When VCrRb2Cl6 [I4/m, No. 87] is calculated with r²SCAN+U+rVV10, the heat of formation is -1.8 eV atom⁻¹.

We ran DFT-r2SCAN on TmOBr [P4/nmm, No. 129] and found that its heat of formation is -3.3 eV atom⁻¹.

When Sn8Si17O32S18 [R-3m, No. 166] is calculated with r²SCAN+rVV10, the volume is 18 Å3/atom.

We ran r²SCAN+rVV10 on Hg2O [C2/c, No. 15] and found that its volume is 19 Å3/atom.

When TiThGeO6 [Cm, No. 8] is calculated with DFT-HSE06, the theoretical bandgap is 5.0 eV.

We ran DFT-r2SCAN on Fe6As2P [Amm2, No. 38] and found that its heat of formation is -0.1 eV atom⁻¹.

We ran DFT-r2SCAN on V3AgS6 [P31m, No. 157] (remark: the magnetic order is undecided) and found that its largest atomic magnetic moment is 1.28 Bohr magnetons, its magnetisation μ0M is 0.23 T and its energy by which FM order is favored over the best competing order is 0.0 meV per magnetic atom.

We ran DFT-r2SCAN on GaCuPd2 [Fm-3m, No. 225] and found that its magnetic moment is 0.0 μB/atom.

When CoNiLa2O6 [P2_1/c, No. 14] is calculated with DFT-HSE06, the magnetic moment is 0.3 μB/atom.

When PdAgKO2 [Cmcm, No. 63] is calculated with DFT-HSE06, the theoretical smallest direct gap is 2.97 eV, the mass density is 5.78 g cm⁻³ and the energy relative to competing phases is -18 meV per atom.

We ran HSEsol on Li5Te2I [R3m] and found that its volume is 24 Å3/atom.

When Be3As2 [Ia-3, No. 206] is calculated with r²SCAN+rVV10, the volume is 15 Å3/atom.